Computed values

Compound, System, Method, Remark, "Integrated IR absorption intensity per cell, polarised along the surface normal [km/mol]"
alpha-cristobalite SiO2 (101) surface carrying 4.9 × 10¹⁴ single silanols/cm², "band of the C-C stretch of CH bonded to two C and Hf (the lower in wavenumber of 2 such; 2 modes per cell) at the reacting site before the step O-Hf(C5H5)2Cl* + H2O → O-Hf(C5H5)2(OH)* + HCl (earlier: HfCp2Cl2 binds at O-H and loses Cl as HCl), 1.6 nm² cell", r2SCAN+rVV10, not checked against measurements, 2.0